1. Rh6Sm2BC (Fm-3m, #225): MACE-MPA-0 (machine-learned potential) volume 15.0 Å³/atom
2. ordered Na1.5Li0.5O (P-4m2, #115): BLYP volume 13.3 Å³/atom
3. Sr3STe2 (C2/m): MACE-MPA-0 (machine-learned potential) volume 34.4 Å³/atom
4. AlIrMo3Nb3 (R3, #146): HSE06 volume 16.0 Å³/atom